ReSTe [P63mc]
functional: r2SCAN+D3(BJ)-ATM+SOC
remark: without LO-TO splitting
top optical phonon: 373 cm-1

MoReTe4 [P-3m1]
functional: rev-vdW-DF2
net moment: 0.07 μB/atom